Relaxed structures from a DFT study of interstitial C at the Si core of the Frank partial of vacancy type in SiC (P63mc)

They can include metastable forms and reference structures, such as a clean host or a free molecule. Learned potentials proposed many of the starting structures, and made any amorphous part.

The defect in the perfect supercell (C385Si384, net moment 2 μB), relaxed in r2SCAN:
769
Lattice="15.992 -20.1532 0 15.992 20.1532 0 0 0 12.3107" pbc="T T T"
C 17.856 -15.638 0.016
Si 16.008 -15.166 0.027
C 10.66 -13.225 0
C 15.995 -13.247 0.006
C 21.328 -13.221 0.007
Si 14.221 -12.598 0.003
Si 19.553 -12.582 0.007
C 8.884 -10.701 -0.001
C 14.217 -10.701 0.002
C 19.55 -10.691 0.005
Si 10.66 -10.074 0
Si 15.993 -10.074 0.004
Si 21.326 -10.072 0.004
C 10.661 -8.186 0
C 15.992 -8.186 0.003
C 21.324 -8.185 0.002
Si 7.108 -7.559 0
Si 12.438 -7.556 0.001
Si 17.769 -7.555 0.002
Si 23.1 -7.557 0
C 7.108 -5.664 0.001
C 12.438 -5.662 0.001
C 17.768 -5.661 0.001
Si 5.331 -5.042 -0.001
Si 10.661 -5.039 0.001
Si 15.991 -5.038 0.001
Si 21.322 -5.038 -0.001
C 5.331 -3.152 0.001
C 10.661 -3.15 0.002
C 15.991 -3.15 0.001
Si 8.885 -2.519 0.002
Si 14.215 -2.519 0.001
Si 19.545 -2.519 -0.001
C 3.554 -0.626 -0.001
C 8.886 -0.624 0.004
C 14.215 -0.625 0.002
C 19.544 -0.625 -0.001
Si 5.333 0.001 0.004
Si 10.663 -0.001 0.003
Si 15.992 -0.001 0.001
C 5.343 1.893 0.011
C 10.665 1.887 0.004
C 15.992 1.887 0
Si 7.119 2.521 0.006
Si 12.441 2.518 0.002
Si 17.768 2.518 -0.001
C 7.118 4.416 0.007
C 12.441 4.412 0.002
C 17.769 4.412 -0.001
C 28.434 4.421 0.006
Si 5.343 5.043 0.01
Si 10.666 5.036 0.003
Si 15.993 5.035 0
C 10.664 6.925 0.003
C 15.993 6.923 0
C 21.323 6.925 -0.001
Si 8.887 7.557 0.004
Si 14.216 7.553 0.001
Si 19.546 7.555 -0.001
C 14.216 9.447 -0.001
C 19.546 9.449 -0.001
C 8.885 9.451 0.002
Si 10.662 10.072 0.001
Si 21.323 10.073 -0.001
C 21.324 11.961 0
Si 17.979 -17.497 0.092
C 16.269 -17.808 0.452
C 13.314 -13.199 1.543
Si 11.542 -12.582 1.539
Si 16.884 -12.592 1.544
C 11.545 -10.692 1.54
C 16.882 -10.696 1.542
C 22.213 -10.697 1.543
Si 7.996 -10.077 1.538
Si 13.326 -10.075 1.54
Si 18.659 -10.072 1.544
C 7.996 -8.189 1.539
C 13.327 -8.186 1.54
C 18.658 -8.184 1.542
C 23.988 -8.189 1.539
Si 9.773 -7.557 1.54
Si 15.104 -7.555 1.541
Si 20.435 -7.555 1.54
Si 25.765 -7.561 1.538
C 9.773 -5.662 1.54
C 15.103 -5.661 1.54
C 20.434 -5.661 1.538
C 25.764 -5.666 1.536
Si 7.996 -5.039 1.54
Si 13.326 -5.038 1.54
Si 18.657 -5.037 1.539
Si 23.987 -5.039 1.536
C 2.663 -3.153 1.536
C 7.996 -3.15 1.541
C 13.326 -3.15 1.54
C 23.986 -3.151 1.535
C 29.307 -3.181 1.543
C 18.656 -3.149 1.538
Si 6.219 -2.519 1.54
Si 11.55 -2.519 1.541
Si 16.88 -2.519 1.539
Si 22.209 -2.519 1.536
Si 27.539 -2.524 1.533
C 0.873 -0.613 1.504
C 6.22 -0.623 1.542
C 11.55 -0.625 1.542
C 16.88 -0.625 1.539
C 22.209 -0.625 1.536
C 27.543 -0.623 1.532
Si 2.668 0.011 1.531
Si 7.999 0 1.543
Si 13.327 -0.002 1.541
Si 18.656 -0.001 1.538
Si 23.985 -0.001 1.534
Si 29.328 -0.009 1.522
C 8.005 1.889 1.547
C 13.329 1.887 1.541
C 18.656 1.887 1.537
C 23.986 1.888 1.534
C 29.353 1.897 1.526
Si 9.78 2.519 1.543
Si 15.104 2.518 1.539
Si 20.432 2.518 1.536
Si 25.763 2.518 1.53
C 9.779 4.413 1.543
C 15.105 4.412 1.539
C 20.433 4.413 1.536
C 25.763 4.414 1.536
Si 8.004 5.039 1.546
Si 13.329 5.035 1.54
Si 18.657 5.036 1.538
Si 23.986 5.037 1.536
C 8 6.927 1.544
C 13.328 6.924 1.54
C 18.658 6.924 1.538
C 23.987 6.926 1.538
Si 6.224 7.562 1.546
Si 11.552 7.555 1.541
Si 16.881 7.554 1.538
Si 22.211 7.556 1.538
C 11.55 9.449 1.54
C 16.881 9.448 1.538
C 22.211 9.451 1.538
Si 7.998 10.076 1.541
Si 13.327 10.07 1.538
Si 18.658 10.072 1.538
C 13.326 11.958 1.537
C 18.658 11.96 1.538
Si 15.104 12.587 1.536
Si 20.434 12.593 1.538
C 15.102 14.48 1.534
C 20.434 14.489 1.538
Si 13.32 15.093 1.54
Si 18.656 15.11 1.536
Si 16.879 17.626 1.531
C 15.071 -15.64 1.615
Si 13.305 -15.074 1.556
Si 18.695 -15.068 1.569
C 18.672 -13.194 1.56
C 2.76 1.899 1.605
Si 4.506 2.526 1.582
C 4.47 4.424 1.56
Si 15.084 -17.5 1.744
Si 15.985 -20.144 3.065
Si 17.789 -17.62 3.108
C 17.773 -15.72 3.087
Si 15.997 -15.069 3.119
C 10.658 -13.223 3.078
C 16.001 -13.194 3.099
C 21.331 -13.218 3.089
Si 14.215 -12.582 3.084
Si 19.556 -12.577 3.095
C 8.883 -10.7 3.078
C 14.215 -10.691 3.082
C 19.551 -10.687 3.088
Si 10.659 -10.073 3.079
Si 15.994 -10.072 3.082
Si 21.327 -10.071 3.083
C 10.661 -8.186 3.079
C 15.993 -8.184 3.081
C 21.325 -8.184 3.08
Si 7.107 -7.558 3.078
Si 12.438 -7.556 3.079
Si 17.769 -7.553 3.08
Si 23.101 -7.556 3.078
C 7.107 -5.663 3.078
C 12.438 -5.662 3.079
C 17.768 -5.66 3.078
C 23.099 -5.662 3.075
Si 5.33 -5.039 3.077
Si 10.661 -5.039 3.079
Si 15.991 -5.037 3.079
Si 21.322 -5.038 3.076
Si 26.651 -5.043 3.074
C 5.33 -3.15 3.078
C 10.661 -3.15 3.079
C 26.65 -3.153 3.072
C 15.991 -3.15 3.078
C 21.321 -3.15 3.075
Si 3.553 -2.518 3.076
Si 8.885 -2.519 3.08
Si 14.215 -2.519 3.079
Si 19.544 -2.519 3.077
Si 24.874 -2.52 3.073
C 3.551 -0.622 3.075
C 8.886 -0.625 3.082
C 14.215 -0.625 3.079
C 19.544 -0.624 3.076
C 24.874 -0.625 3.072
C 30.206 -0.628 3.066
Si 5.336 0 3.084
Si 10.663 -0.001 3.081
Si 15.991 -0.001 3.078
Si 21.32 -0.001 3.074
Si 26.652 -0.002 3.069
C 5.371 1.888 3.11
C 10.666 1.887 3.083
C 15.992 1.887 3.078
C 21.32 1.888 3.074
C 26.652 1.887 3.068
Si 7.133 2.521 3.096
Si 12.442 2.518 3.08
Si 17.768 2.518 3.076
Si 23.096 2.519 3.071
Si 28.425 2.521 3.07
C 7.122 4.416 3.089
C 12.442 4.412 3.08
C 17.769 4.412 3.076
C 23.097 4.414 3.074
C 28.421 4.419 3.084
Si 5.349 5.047 3.095
Si 10.666 5.037 3.082
Si 15.993 5.035 3.078
Si 21.321 5.037 3.075
Si 26.646 5.041 3.078
C 10.664 6.925 3.081
C 15.993 6.923 3.077
C 21.322 6.925 3.076
Si 8.888 7.557 3.082
Si 14.217 7.554 3.078
Si 19.546 7.555 3.077
Si 24.874 7.559 3.078
C 14.216 9.448 3.077
C 19.546 9.45 3.076
C 8.886 9.451 3.08
Si 10.662 10.072 3.079
Si 15.993 10.071 3.076
Si 21.323 10.075 3.077
C 10.66 11.96 3.077
C 15.993 11.959 3.075
C 21.323 11.963 3.077
Si 12.437 12.587 3.077
Si 17.769 12.591 3.075
C 12.433 14.478 3.077
C 17.768 14.487 3.075
Si 15.991 15.108 3.071
C 15.99 16.998 3.068
Si 14.213 17.627 3.068
C 16.003 -18.257 3.169
C 15.104 -15.729 4.641
Si 13.324 -15.11 4.622
Si 18.664 -15.107 4.63
C 13.327 -13.221 4.62
C 18.664 -13.217 4.628
Si 11.548 -12.592 4.617
Si 16.889 -12.576 4.632
C 11.549 -10.698 4.617
C 16.885 -10.687 4.625
C 22.215 -10.697 4.622
Si 7.995 -10.077 4.616
Si 13.326 -10.072 4.62
Si 18.661 -10.066 4.625
C 7.996 -8.188 4.617
C 13.326 -8.185 4.619
C 18.658 -8.181 4.62
C 23.989 -8.188 4.617
Si 9.773 -7.556 4.618
Si 15.104 -7.555 4.619
Si 20.435 -7.553 4.618
Si 25.765 -7.56 4.615
C 9.773 -5.662 4.618
C 15.103 -5.661 4.618
C 20.434 -5.66 4.616
C 25.762 -5.665 4.612
Si 7.996 -5.039 4.617
Si 13.326 -5.038 4.618
Si 18.657 -5.037 4.617
Si 23.986 -5.039 4.614
C 2.665 -3.152 4.614
C 7.996 -3.151 4.618
C 13.326 -3.15 4.618
C 23.985 -3.151 4.612
C 29.316 -3.155 4.608
C 18.656 -3.149 4.616
Si 6.22 -2.52 4.619
Si 11.55 -2.519 4.619
Si 16.879 -2.519 4.617
Si 22.209 -2.519 4.614
Si 27.539 -2.521 4.609
C 0.89 -0.626 4.598
C 6.222 -0.626 4.622
C 11.551 -0.625 4.62
C 16.879 -0.625 4.617
C 22.208 -0.625 4.613
C 27.539 -0.625 4.608
Si 2.668 0.002 4.617
Si 8 -0.001 4.622
Si 13.327 -0.002 4.619
Si 18.655 -0.001 4.615
Si 23.984 -0.001 4.61
Si 29.316 0 4.606
C 2.68 1.892 4.639
C 8.012 1.887 4.631
C 13.329 1.887 4.619
C 18.655 1.887 4.614
C 23.983 1.888 4.609
C 29.315 1.892 4.61
Si 4.457 2.522 4.634
Si 9.784 2.518 4.625
Si 15.105 2.518 4.617
Si 20.43 2.518 4.612
Si 25.758 2.52 4.607
C 4.45 4.418 4.627
C 9.781 4.413 4.622
C 15.106 4.412 4.617
C 20.433 4.413 4.614
C 25.758 4.415 4.614
Si 8.006 5.04 4.626
Si 13.33 5.035 4.618
Si 18.657 5.036 4.615
Si 23.983 5.038 4.614
C 8.002 6.928 4.623
C 13.329 6.923 4.617
C 18.657 6.924 4.615
C 23.986 6.927 4.616
Si 6.226 7.562 4.626
Si 11.552 7.555 4.619
Si 16.881 7.554 4.616
Si 22.21 7.557 4.615
C 11.551 9.449 4.617
C 16.882 9.448 4.615
C 22.211 9.451 4.616
Si 7.999 10.077 4.62
Si 13.328 10.071 4.616
Si 18.658 10.073 4.615
C 13.327 11.958 4.615
C 18.658 11.961 4.614
Si 15.103 12.59 4.612
Si 20.434 12.594 4.615
C 15.102 14.485 4.609
C 20.434 14.489 4.616
Si 13.324 15.108 4.611
Si 18.657 15.112 4.614
Si 16.88 17.632 4.606
Si 15.105 -17.628 4.659
Si 26.651 -5.042 6.15
C 26.65 -3.153 6.147
Si 24.873 -2.521 6.15
C 24.871 -0.626 6.149
C 30.206 -0.627 6.143
Si 26.647 -0.002 6.146
C 21.316 1.887 6.149
C 26.641 1.888 6.144
Si 23.089 2.519 6.146
Si 28.416 2.52 6.142
C 12.435 14.485 6.149
Si 15.99 15.107 6.147
C 15.989 16.996 6.142
Si 14.213 17.629 6.145
Si 15.993 20.148 6.139
C 15.997 -18.269 6.155
Si 17.774 -17.632 6.172
C 17.771 -15.735 6.168
Si 15.994 -15.105 6.171
C 10.66 -13.225 6.155
C 15.996 -13.218 6.165
C 21.328 -13.223 6.164
Si 14.217 -12.591 6.16
Si 19.551 -12.59 6.165
C 8.884 -10.7 6.155
C 14.216 -10.697 6.158
C 19.549 -10.695 6.162
Si 10.661 -10.076 6.156
Si 15.993 -10.071 6.162
Si 21.326 -10.073 6.16
C 10.661 -8.188 6.157
C 15.992 -8.184 6.16
C 21.323 -8.185 6.157
Si 7.107 -7.558 6.155
Si 12.438 -7.556 6.158
Si 17.768 -7.552 6.158
Si 23.1 -7.557 6.155
C 7.107 -5.663 6.156
C 12.438 -5.662 6.157
C 17.768 -5.659 6.156
C 23.098 -5.663 6.153
Si 5.331 -5.041 6.155
Si 10.661 -5.039 6.157
Si 15.991 -5.037 6.157
Si 21.321 -5.038 6.154
C 5.331 -3.152 6.156
C 10.662 -3.151 6.157
C 21.32 -3.15 6.152
C 15.991 -3.149 6.156
Si 3.554 -2.521 6.154
Si 8.885 -2.52 6.158
Si 14.215 -2.519 6.157
Si 19.544 -2.519 6.154
C 3.556 -0.625 6.157
C 8.887 -0.626 6.16
C 14.215 -0.625 6.157
C 19.542 -0.625 6.153
Si 5.333 -0.001 6.161
Si 10.664 -0.002 6.16
Si 15.992 -0.002 6.156
Si 21.318 -0.001 6.151
C 5.34 1.888 6.17
C 10.668 1.887 6.162
C 15.992 1.887 6.156
Si 7.116 2.519 6.166
Si 12.443 2.518 6.159
Si 17.768 2.518 6.154
C 7.114 4.415 6.163
C 12.443 4.412 6.158
C 17.77 4.412 6.154
C 23.095 4.414 6.152
C 28.424 4.415 6.155
Si 5.337 5.041 6.166
Si 10.667 5.037 6.16
Si 15.993 5.035 6.155
Si 21.32 5.037 6.153
Si 26.648 5.039 6.153
C 10.665 6.925 6.159
C 15.993 6.923 6.155
C 21.322 6.925 6.154
Si 8.889 7.558 6.16
Si 14.217 7.553 6.156
Si 19.545 7.555 6.154
Si 24.875 7.558 6.154
C 14.217 9.447 6.154
C 19.546 9.449 6.154
C 8.887 9.452 6.158
Si 10.663 10.073 6.156
Si 15.993 10.071 6.153
Si 21.323 10.074 6.154
C 10.661 11.961 6.154
C 15.993 11.958 6.151
C 21.323 11.963 6.154
Si 12.438 12.59 6.152
Si 17.769 12.591 6.153
C 17.768 14.486 6.152
Si 15.095 -17.634 7.651
C 15.101 -15.738 7.7
Si 13.322 -15.114 7.694
Si 18.661 -15.111 7.706
C 13.326 -13.225 7.696
C 18.662 -13.221 7.702
Si 11.549 -12.595 7.694
Si 16.883 -12.592 7.705
C 11.55 -10.7 7.695
C 16.883 -10.697 7.701
C 22.214 -10.698 7.698
Si 7.996 -10.078 7.694
Si 13.327 -10.076 7.697
Si 18.659 -10.071 7.698
C 7.996 -8.189 7.694
C 13.326 -8.187 7.697
C 18.657 -8.183 7.696
C 23.988 -8.189 7.694
Si 9.773 -7.558 7.695
Si 15.103 -7.555 7.698
Si 20.434 -7.555 7.696
Si 25.764 -7.561 7.692
C 9.773 -5.663 7.695
C 15.103 -5.661 7.696
C 20.433 -5.661 7.694
C 25.762 -5.667 7.688
Si 7.996 -5.04 7.695
Si 13.326 -5.038 7.696
Si 18.657 -5.037 7.695
Si 23.986 -5.041 7.69
C 2.666 -3.156 7.691
C 7.997 -3.151 7.696
C 13.326 -3.15 7.696
C 23.983 -3.153 7.688
C 29.314 -3.158 7.683
C 18.656 -3.149 7.694
Si 6.22 -2.521 7.695
Si 11.55 -2.52 7.696
Si 16.879 -2.519 7.695
Si 22.207 -2.52 7.691
Si 27.537 -2.524 7.686
C 0.89 -0.64 7.669
C 6.221 -0.626 7.699
C 11.551 -0.625 7.698
C 16.879 -0.625 7.695
C 22.204 -0.626 7.689
C 27.535 -0.628 7.684
Si 2.665 -0.003 7.696
Si 7.998 -0.002 7.699
Si 13.328 -0.002 7.697
Si 18.656 -0.001 7.693
Si 23.978 -0.002 7.686
Si 29.312 -0.003 7.68
C 2.668 1.889 7.714
C 8.001 1.887 7.703
C 13.33 1.886 7.697
C 18.656 1.887 7.693
C 23.97 1.886 7.682
C 29.303 1.888 7.672
Si 4.445 2.519 7.706
Si 9.778 2.518 7.7
Si 15.106 2.517 7.695
Si 20.432 2.518 7.691
Si 25.739 2.519 7.676
C 4.447 4.416 7.704
C 9.778 4.413 7.698
C 15.106 4.412 7.695
C 20.433 4.412 7.692
C 25.757 4.414 7.689
Si 8.003 5.038 7.699
Si 13.33 5.035 7.696
Si 18.657 5.036 7.693
Si 23.983 5.038 7.691
C 8.001 6.927 7.699
C 13.329 6.923 7.695
C 18.658 6.924 7.693
C 23.986 6.927 7.693
Si 6.225 7.561 7.7
Si 11.553 7.555 7.697
Si 16.881 7.554 7.693
Si 22.21 7.557 7.693
C 11.551 9.449 7.695
C 16.881 9.448 7.692
C 22.211 9.451 7.693
Si 7.998 10.076 7.697
Si 13.327 10.069 7.693
Si 18.658 10.072 7.692
C 13.326 11.956 7.69
C 18.658 11.96 7.691
Si 15.102 12.585 7.688
Si 20.435 12.592 7.693
C 15.099 14.477 7.683
C 20.435 14.487 7.693
Si 13.323 15.105 7.686
Si 18.658 15.108 7.692
Si 16.88 17.621 7.679
C 15.989 -18.279 9.136
Si 17.757 -17.626 9.248
Si 15.993 -15.12 9.245
C 10.659 -13.226 9.232
C 15.992 -13.23 9.242
C 21.328 -13.222 9.238
Si 14.216 -12.597 9.236
Si 19.554 -12.58 9.234
C 8.884 -10.701 9.233
C 14.216 -10.701 9.236
C 19.551 -10.69 9.234
Si 10.662 -10.077 9.234
Si 15.993 -10.076 9.239
Si 21.326 -10.072 9.236
C 10.661 -8.189 9.234
C 15.992 -8.187 9.236
C 21.324 -8.185 9.234
Si 7.108 -7.559 9.233
Si 12.438 -7.557 9.235
Si 17.768 -7.555 9.236
Si 23.1 -7.557 9.233
C 7.108 -5.664 9.233
C 12.438 -5.662 9.235
C 17.768 -5.661 9.234
C 23.099 -5.662 9.231
Si 5.332 -5.042 9.233
Si 10.661 -5.039 9.234
Si 15.991 -5.038 9.235
Si 21.322 -5.038 9.232
Si 26.65 -5.046 9.226
C 5.332 -3.152 9.233
C 10.662 -3.151 9.235
C 21.321 -3.15 9.231
C 26.645 -3.158 9.222
C 15.991 -3.15 9.234
Si 3.555 -2.524 9.232
Si 8.885 -2.52 9.235
Si 14.215 -2.519 9.235
Si 19.544 -2.519 9.232
Si 24.87 -2.523 9.226
C 3.553 -0.623 9.238
C 8.886 -0.625 9.237
C 14.215 -0.625 9.235
C 19.543 -0.625 9.232
C 24.863 -0.629 9.223
C 30.201 -0.636 9.219
Si 5.331 -0.002 9.238
Si 10.663 -0.002 9.236
Si 15.992 -0.001 9.234
Si 21.319 -0.002 9.23
Si 26.635 -0.006 9.217
C 5.335 1.887 9.243
C 10.666 1.887 9.237
C 15.993 1.887 9.234
C 21.319 1.887 9.23
C 26.61 1.883 9.205
Si 7.113 2.52 9.24
Si 12.442 2.518 9.236
Si 17.769 2.518 9.232
Si 23.094 2.518 9.228
Si 28.369 2.517 9.189
C 7.115 4.415 9.238
C 12.442 4.412 9.235
C 17.77 4.412 9.232
C 23.098 4.413 9.23
C 28.421 4.412 9.228
Si 5.341 5.042 9.238
Si 10.666 5.036 9.236
Si 15.993 5.035 9.233
Si 21.321 5.036 9.231
Si 26.647 5.04 9.229
C 10.664 6.924 9.236
C 15.993 6.923 9.233
C 21.322 6.925 9.232
Si 8.888 7.557 9.237
Si 14.217 7.553 9.234
Si 19.546 7.555 9.232
Si 24.875 7.558 9.232
C 14.216 9.447 9.232
C 19.546 9.449 9.231
C 8.886 9.451 9.235
Si 10.662 10.072 9.234
Si 15.993 10.07 9.231
Si 21.323 10.073 9.232
C 10.66 11.959 9.231
C 15.992 11.957 9.229
C 21.324 11.96 9.231
Si 12.436 12.585 9.227
Si 17.77 12.587 9.23
C 12.433 14.476 9.221
C 17.769 14.48 9.229
Si 15.987 15.092 9.22
C 15.984 16.971 9.209
Si 14.21 17.616 9.222
Si 15.992 20.13 9.2
C 17.774 -15.73 9.25
Si 14.974 -17.671 10.568
C 29.302 -3.183 10.749
C 0.91 -0.719 10.703
Si 29.285 -0.024 10.75
C 29.216 1.872 10.705
Si 16.893 17.572 10.734
C 15.101 -15.785 10.777
Si 13.326 -15.121 10.774
Si 18.688 -15.072 10.77
C 13.329 -13.232 10.774
C 18.67 -13.197 10.769
Si 11.551 -12.597 10.773
Si 16.881 -12.597 10.782
C 11.551 -10.702 10.773
C 16.881 -10.7 10.777
C 22.213 -10.698 10.775
Si 7.995 -10.078 10.771
Si 13.328 -10.077 10.774
Si 18.659 -10.073 10.775
C 7.996 -8.189 10.772
C 13.327 -8.188 10.774
C 18.657 -8.185 10.774
C 23.988 -8.189 10.772
Si 9.772 -7.557 10.772
Si 15.103 -7.556 10.774
Si 20.434 -7.555 10.773
Si 25.765 -7.561 10.77
C 9.773 -5.662 10.773
C 15.103 -5.662 10.773
C 20.434 -5.661 10.771
C 25.764 -5.666 10.768
Si 7.996 -5.04 10.773
Si 13.326 -5.038 10.773
Si 18.657 -5.038 10.772
Si 23.987 -5.04 10.769
C 2.678 -3.178 10.768
C 7.996 -3.151 10.774
C 13.326 -3.15 10.773
C 23.986 -3.152 10.768
C 18.656 -3.15 10.772
Si 6.219 -2.52 10.773
Si 11.55 -2.52 10.774
Si 16.88 -2.519 10.773
Si 22.209 -2.52 10.769
Si 27.529 -2.533 10.76
C 6.221 -0.624 10.776
C 11.551 -0.625 10.775
C 16.88 -0.625 10.773
C 22.207 -0.626 10.769
C 27.516 -0.64 10.754
Si 2.654 -0.008 10.78
Si 7.998 -0.001 10.776
Si 13.327 -0.002 10.774
Si 18.656 -0.001 10.771
Si 23.983 -0.003 10.767
C 2.651 1.897 10.805
C 8.002 1.888 10.777
C 13.329 1.887 10.774
C 18.656 1.887 10.771
C 23.983 1.886 10.768
Si 4.451 2.522 10.778
Si 9.778 2.518 10.776
Si 15.105 2.518 10.773
Si 20.432 2.518 10.77
Si 25.759 2.517 10.764
C 4.458 4.42 10.777
C 9.778 4.413 10.775
C 15.105 4.412 10.772
C 20.434 4.412 10.77
C 25.764 4.413 10.77
Si 8.003 5.039 10.777
Si 13.329 5.035 10.773
Si 18.657 5.036 10.771
Si 23.986 5.037 10.77
C 8 6.927 10.776
C 13.328 6.923 10.773
C 18.658 6.924 10.771
C 23.987 6.926 10.77
Si 6.223 7.561 10.777
Si 11.552 7.554 10.774
Si 16.881 7.554 10.771
Si 22.21 7.556 10.771
C 11.55 9.448 10.773
C 16.881 9.447 10.77
C 22.211 9.45 10.771
Si 7.998 10.076 10.774
Si 13.327 10.07 10.771
Si 18.658 10.071 10.77
C 13.325 11.957 10.768
C 18.659 11.959 10.77
Si 15.103 12.585 10.768
Si 20.437 12.588 10.771
C 15.101 14.477 10.764
C 20.44 14.48 10.771
Si 13.319 15.091 10.759
Si 18.664 15.095 10.769
C 15.703 -18.667 11.854
Si 15.933 19.915 12.215
C 23.099 -5.662 12.309
Si 26.652 -5.045 12.307
C 21.321 -3.15 12.309
C 26.65 -3.156 12.306
Si 3.553 -2.525 12.308
Si 24.874 -2.521 12.306
C 30.133 -0.725 12.289
C 24.873 -0.626 12.306
Si 21.32 -0.001 12.308
Si 26.65 -0.004 12.302
C 21.32 1.887 12.308
C 26.656 1.887 12.305
Si 23.096 2.518 12.307
Si 28.437 2.526 12.296
C 23.098 4.413 12.308
Si 21.322 5.036 12.309
Si 26.653 5.039 12.309
Si 24.875 7.558 12.309
Si 15.993 10.07 12.309
C 10.66 11.96 12.309
C 15.992 11.957 12.308
Si 12.437 12.586 12.308
Si 17.769 12.588 12.309
C 12.435 14.479 12.306
C 17.769 14.481 12.308
Si 15.99 15.098 12.305
C 15.985 16.988 12.296
Si 14.175 17.569 12.299
